First-principles data

Compound & Space group & System & Functional & Result \\
\hline
B2CS & R3m & +1.2% (11-20) biaxial strain & GGA-PBEsol & calculated direct gap Eg,dir 2.637 eV \\
AlB2N3 & R32 & - & GGA-PBE & unit-cell parameter a 4.695 Å; cell parameter along the c axis 18.61 Å; calculated density 2.541 g/cm^3; ⟨dNN⟩ 1.530 Å \\